DFT results

We ran PBE on GaNbCGe [R3m, rhombohedral] and found that its formation energy per atom is 0.26 eV per atom.
We ran PBE+D3 on CuAu-ordered Ga<sub>2</sub>AsSb [P-4m2, tetragonal] and found that its formation energy per atom is -0.24 eV per atom.
When Ca<sub>2</sub>ZrSnO<sub>6</sub> (calcium zirconium tin oxide) [Fm-3m, cubic] is calculated with PBE, the formation energy per atom is -2.63 eV per atom.
We ran PET-OMat-S (machine-learned potential) on NiAuCu2In2 [P-6m2] and found that its formation energy per atom is 0.04 eV per atom.
When Ge<sub>2</sub>Si<sub>3</sub>O<sub>10</sub> [C2, monoclinic] is calculated with MACE-MPA-0 (machine-learned potential), the formation energy per atom is -2.47 eV per atom.
When Hf2Nb [P-3m1] is calculated with PBEsol, the formation energy per atom is 0.15 eV per atom.
When niobium dioxide [I4<sub>1</sub>/a, tetragonal] is calculated with MACE-MPA-0 (machine-learned potential), the formation energy per atom is -2.61 eV per atom. Experimentally, NbO2 (α, I41/a) has a formation enthalpy of -795.3 kJ/mol (298 K).
We ran PET-OMat-S (machine-learned potential) on HfV<sub>3</sub>C<sub>4</sub> (hafnium vanadium carbide) [C2/m, monoclinic] and found that its formation energy per atom is -0.53 eV per atom.
We ran PBEsol on La<sub>3</sub>YO<sub>6</sub> (lanthanum yttrium oxide) [P3m1, trigonal] and found that its formation energy per atom is -3.53 eV per atom.
We ran PET-MAD-S 1.6 (machine-learned potential) on Sc<sub>5</sub>AlN<sub>6</sub> (scandium aluminum nitride) [P2/m, monoclinic] and found that its formation energy per atom is -2.05 eV per atom.
When Al<sub>8</sub>P<sub>7</sub>As [R3m, rhombohedral] is calculated with r²SCAN (remark: doubtful: it includes the strain energy of another functional's geometry), the formation energy per atom is -0.73 eV per atom.
We ran MACE-MPA-0 (machine-learned potential) on PbSnO3 [P4/mbm] and found that its formation energy per atom is -1.53 eV per atom.
When KRbCd<sub>2</sub>F<sub>6</sub> (potassium rubidium cadmium fluoride) [Fm-3m, cubic] is calculated with PBEsol, the formation energy per atom is -2.42 eV per atom.
When Hf<sub>2</sub>ZrSi<sub>2</sub>N<sub>5</sub> [I4/mmm, tetragonal] is calculated with rSCAN (remark: doubtful: it includes the strain energy of another functional's geometry), the formation energy per atom is -0.97 eV per atom.
When In<sub>2</sub>GaP<sub>2</sub>As [Imm2, orthorhombic] is calculated with PBE, the formation energy per atom is -0.29 eV per atom.
When thortveitite (scandium disilicate) [C2/m, monoclinic] is calculated with r²SCAN (remark: doubtful: it includes the strain energy of another functional's geometry), the formation energy per atom is -3.47 eV per atom.